## 1T-HfS2 (P-3m1), interstitial B, in the growth that favours it most, with chemical potentials relative to the elements of -0.16 eV for B
r2SCAN+rVV10 with HSE06 band edges results
remark: a lower state may be missing; the guest may have taken a host atom's site; not converged with the cell's size; not checked against measurements
formation energy E_f of the defect with charge +3 for a Fermi level at the top of the valence band: -1.46 eV
formation energy (EF = Eg/2): 1.32 eV